Calculated properties

When Au-197 Moessbauer spectrometry of Pd3AuBi2Sb6 in R-3, no. 148 is calculated with r2SCAN meta-GGA, the QS(Au) is -0.14 mm/s.
When Ir-193 Moessbauer spectrometry of CrNiIr2 in I4/mmm, no. 139 is calculated with r2SCAN meta-GGA, the QS(Ir) is 2.10 mm/s, the EFG tensor eigenvalue Vzz for Ir is 13.6 ×10²¹ V/m² and the iridium electric field gradient (EFG) asymmetry parameter is 0.00.
We ran r2SCAN meta-GGA on the 197Au Mössbauer spectrum of PdAu2Ga8 in C2/m and found that its QS(Au) is 0.78 mm/s, its EFG tensor eigenvalue Vzz for Au is 6.35 ×10²¹ V/m² and its gold electric field gradient (EFG) asymmetry parameter is 0.99.
We ran r2SCAN+rVV10 on Au-197 Moessbauer spectrometry of BaAgAuSb2 in I-4m2, no. 119 and found that its QS(Au) is -0.46 mm/s, its EFG tensor eigenvalue Vzz for Au is -4.36 ×10²¹ V/m² and its gold electric field gradient (EFG) asymmetry parameter is 0.00.
We ran r2SCAN meta-GGA on Ir-193 Moessbauer spectrometry of Ca2ScIrO6 in P2_1/c, no. 14 and found that its QS(Ir) is -0.83 mm/s, its EFG tensor eigenvalue Vzz for Ir is -5.03 ×10²¹ V/m² and its iridium electric field gradient (EFG) asymmetry parameter is 0.64.
When Au-197 Moessbauer spectrometry of YAgAu2Ga2 in P-3m1, no. 164 is calculated with r2SCAN meta-GGA, the QS(Au) is 1.70 mm/s, the EFG tensor eigenvalue Vzz for Au is 16.1 ×10²¹ V/m² and the gold electric field gradient (EFG) asymmetry parameter is 0.00.
We ran r2SCAN meta-GGA on Ir-193 Moessbauer spectrometry of YIrZn11 in C2/m, no. 12 and found that its QS(Ir) is -0.37 mm/s, its EFG tensor eigenvalue Vzz for Ir is -2.41 ×10²¹ V/m² and its iridium electric field gradient (EFG) asymmetry parameter is 0.25.
We ran r2SCAN+rVV10 on Ir-193 Moessbauer spectrometry of iridium(IV) sulfide (IrS2) in P-1, no. 2 and found that its QS(Ir) is -3.64 mm/s, its EFG tensor eigenvalue Vzz for Ir is -23.3 ×10²¹ V/m² and its iridium electric field gradient (EFG) asymmetry parameter is 0.29.
When Au-197 Moessbauer spectrometry of SrMgAuZn2 in Imm2, no. 44 is calculated with r2SCAN meta-GGA, the QS(Au) is -1.80 mm/s, the EFG tensor eigenvalue Vzz for Au is -15.7 ×10²¹ V/m² and the gold electric field gradient (EFG) asymmetry parameter is 0.72.
We ran r2SCAN meta-GGA on Au-197 Moessbauer spectrometry of AgAuAl in I4mm, no. 107 and found that its QS(Au) is -1.51 mm/s, its EFG tensor eigenvalue Vzz for Au is -14.2 ×10²¹ V/m² and its gold electric field gradient (EFG) asymmetry parameter is 0.00.
When Au-197 Moessbauer spectrometry of AuSnTe in Pca2_1, no. 29 is calculated with r2SCAN+rVV10, the QS(Au) is -0.38 mm/s, the EFG tensor eigenvalue Vzz for Au is -3.46 ×10²¹ V/m² and the gold electric field gradient (EFG) asymmetry parameter is 0.46.
When Au-197 Moessbauer spectrometry of SrAu4Bi in F-43m, no. 216 is calculated with r2SCAN meta-GGA, the QS(Au) is -2.45 mm/s, the EFG tensor eigenvalue Vzz for Au is -23.1 ×10²¹ V/m² and the gold electric field gradient (EFG) asymmetry parameter is 0.00.
When Ir-193 Moessbauer spectrometry of IrPdPt in P3m1, no. 156 is calculated with r2SCAN meta-GGA, the QS(Ir) is 0.56 mm/s, the EFG tensor eigenvalue Vzz for Ir is 3.60 ×10²¹ V/m² and the iridium electric field gradient (EFG) asymmetry parameter is 0.00.
We ran r2SCAN meta-GGA on Ir-193 Moessbauer spectrometry of La2Ir3Al in R-3m, no. 166 and found that its QS(Ir) is 5.27 mm/s, its EFG tensor eigenvalue Vzz for Ir is 32.5 ×10²¹ V/m² and its iridium electric field gradient (EFG) asymmetry parameter is 0.56.
We ran r2SCAN meta-GGA on Ir-193 Moessbauer spectrometry of Mg4Ir2Au in I4/mmm, no. 139 and found that its QS(Ir) is -4.55 mm/s, its EFG tensor eigenvalue Vzz for Ir is -29.5 ×10²¹ V/m² and its iridium electric field gradient (EFG) asymmetry parameter is 0.12.
We ran r2SCAN meta-GGA on Au-197 Moessbauer spectrometry of Ca2MgAu6 in P-3m1, no. 164 and found that its QS(Au) is -1.46 mm/s, its EFG tensor eigenvalue Vzz for Au is -13.7 ×10²¹ V/m² and its gold electric field gradient (EFG) asymmetry parameter is 0.15.
We ran r2SCAN meta-GGA on the 197Au Mössbauer spectrum of Sc4AuZnC2 in P-6m2 and found that its QS(Au) is -0.53 mm/s, its EFG tensor eigenvalue Vzz for Au is -5.01 ×10²¹ V/m² and its gold electric field gradient (EFG) asymmetry parameter is 0.00.
We ran r2SCAN meta-GGA on Ir-193 Moessbauer spectrometry of SrIr2Ga5 in Immm, no. 71 and found that its QS(Ir) is -1.73 mm/s, its EFG tensor eigenvalue Vzz for Ir is -10.4 ×10²¹ V/m² and its iridium electric field gradient (EFG) asymmetry parameter is 0.69.
We ran r2SCAN+rVV10 on Au-197 Moessbauer spectrometry of Ba2AuAs2 in C2/m, no. 12 and found that its QS(Au) is 4.85 mm/s, its EFG tensor eigenvalue Vzz for Au is 45.0 ×10²¹ V/m² and its gold electric field gradient (EFG) asymmetry parameter is 0.31.
We ran r2SCAN meta-GGA on Au-197 Moessbauer spectrometry of La5AuGa2 in I4/mcm, no. 140 and found that its QS(Au) is -0.87 mm/s, its EFG tensor eigenvalue Vzz for Au is -8.23 ×10²¹ V/m² and its gold electric field gradient (EFG) asymmetry parameter is 0.00.
We ran r2SCAN meta-GGA on Ir-193 Moessbauer spectrometry of Sc3NiIr2 in Cmmm, no. 65 and found that its QS(Ir) is -1.17 mm/s, its EFG tensor eigenvalue Vzz for Ir is -7.55 ×10²¹ V/m² and its iridium electric field gradient (EFG) asymmetry parameter is 0.20.
We ran r2SCAN meta-GGA on Au-197 Moessbauer spectrometry of La2PtAu in Pmc2_1, no. 26 and found that its QS(Au) is 1.75 mm/s, its EFG tensor eigenvalue Vzz for Au is 15.1 ×10²¹ V/m² and its gold electric field gradient (EFG) asymmetry parameter is 0.77.
We ran r2SCAN meta-GGA on Au-197 Moessbauer spectrometry of Y3Au2Al7 in R-3m, no. 166 and found that its QS(Au) is -1.41 mm/s, its EFG tensor eigenvalue Vzz for Au is -13.2 ×10²¹ V/m² and its gold electric field gradient (EFG) asymmetry parameter is 0.00.
We ran r2SCAN meta-GGA on Au-197 Moessbauer spectrometry of Sc2Pt9Au in P4/mmm, no. 123 and found that its QS(Au) is 0.36 mm/s, its EFG tensor eigenvalue Vzz for Au is 3.39 ×10²¹ V/m² and its gold electric field gradient (EFG) asymmetry parameter is 0.00.
When Au-197 Moessbauer spectrometry of Mg3Au4Ga in P4/mmm, no. 123 is calculated with r2SCAN meta-GGA, the QS(Au) is -0.28 mm/s, the EFG tensor eigenvalue Vzz for Au is -2.48 ×10²¹ V/m² and the gold electric field gradient (EFG) asymmetry parameter is 0.67.
When Au-197 Moessbauer spectrometry of AuBrF6 in P2_1, no. 4 is calculated with r2SCAN+rVV10, the QS(Au) is -2.90 mm/s, the EFG tensor eigenvalue Vzz for Au is -27.3 ×10²¹ V/m² and the gold electric field gradient (EFG) asymmetry parameter is 0.06.
When Au-197 Moessbauer spectrometry of Li3AuS2 in Ibam, no. 72 is calculated with r2SCAN meta-GGA, the QS(Au) is -5.44 mm/s, the EFG tensor eigenvalue Vzz for Au is -50.1 ×10²¹ V/m² and the gold electric field gradient (EFG) asymmetry parameter is 0.38.
We ran r2SCAN meta-GGA on the 197Au Mössbauer spectrum of SrCuAuGe2 in I-4m2 and found that its QS(Au) is -0.11 mm/s, its EFG tensor eigenvalue Vzz for Au is -1.08 ×10²¹ V/m² and its gold electric field gradient (EFG) asymmetry parameter is 0.00.
We ran r2SCAN meta-GGA on Ir-193 Moessbauer spectrometry of Fe4NiIr in P2_1/m, no. 11 and found that its QS(Ir) is 0.44 mm/s, its EFG tensor eigenvalue Vzz for Ir is 2.76 ×10²¹ V/m² and its iridium electric field gradient (EFG) asymmetry parameter is 0.46.
When Ir-193 Moessbauer spectrometry of Zr5IrZn4 in P4/mmm, no. 123 is calculated with r2SCAN meta-GGA, the QS(Ir) is -2.81 mm/s, the EFG tensor eigenvalue Vzz for Ir is -18.2 ×10²¹ V/m² and the iridium electric field gradient (EFG) asymmetry parameter is 0.00.
We ran r2SCAN+rVV10 on the 193Ir Mössbauer spectrum of Cs2LiIrCl6 in P-3m1 and found that its QS(Ir) is 0.08 mm/s, its EFG tensor eigenvalue Vzz for Ir is 0.54 ×10²¹ V/m² and its iridium electric field gradient (EFG) asymmetry parameter is 0.00.
When the 197Au Mössbauer spectrum of La2Rh3AuSn4 in P-4m2 is calculated with r2SCAN meta-GGA, the QS(Au) is 0.43 mm/s, the EFG tensor eigenvalue Vzz for Au is 4.05 ×10²¹ V/m² and the gold electric field gradient (EFG) asymmetry parameter is 0.00.